PET-OMat-S (machine-learned potential) run on Mn3Al2B2 (Cmmm), (100) surface, 7.1 Å film finished: surface energy γ = 2.63 J/m2
PET-OMat-S+D3(BJ) (machine-learned potential) run on monoclinic Sn2GeS2Se4 (No. 12), 2D slab, 2 layers thick finished: cleavage energy = 0.38 J/m2
r2SCAN run on VPt3 (Pm-3m), Mn substituting for V, 1 in 8 finished: cell parameter a = 3.898 Å, average nearest-neighbor distance at the 12-coordinate dopant site = 2.778 Å, relative change in volume per atom = -0.056 %
r2SCAN+rVV10 run on rhombohedral gallium monosulfide (No. 166), Al_S center, 1 out of 26 finished: substitution energy E_sub = 4.50 eV